Simulation summary

Formula & System & Method & Remark & Result \\
\hline
amorphous In-Ga mixed oxide with a molar In-to-Ga ratio of 2:1 & O atom (of those within 4 Å) whose 1s level changes most at an O vacancy (charge 0) & r2SCAN with a full core hole & such values missed their lab check; a learned potential made the glass; some sites may ionize in a larger cell; some sites aren't minima in HSE06; some sites include a lasting rearrangement of the glass & scatter (1σ) of the shift of the centroid of the O K-edge absorption (over 29 sites) 0.16 eV; shift of the centroid of the O K-edge absorption (relative to the same atom without the defect, mean over the 4 sites where it's bonded to 2 In and 1 Ga) -0.02 eV; shift of the centroid of the O K-edge absorption (relative to the same atom without the defect, mean over the 6 sites where it's bonded to 2 In and 2 Ga) -0.07 eV; shift of the centroid of the O K-edge absorption (relative to the same atom without the defect, mean over the 8 sites where it's bonded to 3 In and 1 Ga) -0.08 eV; shift of the centroid of the O K-edge absorption (relative to the same atom without the defect, mean over the 3 sites where it's bonded to 4 In) -0.15 eV; shift of the centroid of the O K-edge absorption (relative to the same atom without the defect, mean over the 5 sites where it's bonded to 1 In and 2 Ga) -0.14 eV \\
a-InGaZnO (In:Ga:Zn = 2:1:3) & O atom (of those within 4 Å) whose 1s level changes most at an O vacancy (charge 0) & r2SCAN with a full core hole & such values missed their lab check; a learned potential made the glass; some sites may ionize in a larger cell; some sites include a lasting rearrangement of the glass & scatter (1σ) of the shift of the centroid of the O K-edge absorption (over 27 sites) 0.16 eV; shift of the centroid of the O K-edge absorption (relative to the same atom without the defect, mean over the 3 sites where it's bonded to 2 In and 1 Ga) -0.21 eV; shift of the centroid of the O K-edge absorption (relative to the same atom without the defect, mean over the 4 sites where it's bonded to 2 In and 2 Zn) 0.07 eV; shift of the centroid of the O K-edge absorption (relative to the same atom without the defect, mean over the 5 sites where it's bonded to 1 In, 1 Ga and 2 Zn) -0.16 eV \\